Calculated properties

dried non-crystalline SiO2 with strained, surface-exposed Si and free OH at an areal density of 1.4 nm⁻², C atom (in C6H16HfN2; bonded to 3 H and N; C-N 1.47 Å) of reacted Hf(NEtMe)4 (split into C6H16HfN2 (on O and Si) and 2 × C3H8N (on Si)), coverage 0.69 per nm²
functional: PBEsol ΔSCF on r2SCAN+rVV10 geometries
remark: not checked against measurements; one small patch, and a learned potential made the glass; the surface is metastable, as it has a lower form; other products may be lower
carbon 1s core-electron binding-energy shift relative to C bonded to 3 H and N in gaseous Hf(NEtMe)4, averaged over 4 such atoms: -0.22 eV

alpha-Al2O3 [R-3c], C_O-Hf_Al, charge -1, atom: C with 3 Al at 1.85 to 1.94 Å and 1 Hf at 1.97 Å, part of the defect
functional: PBEsol ΔSCF on r2SCAN geometries
remark: such values missed their lab check; less sure, as charge may have moved towards the hole
ΔEB(C 1s) relative to C_Al (q = +1): -12.11 eV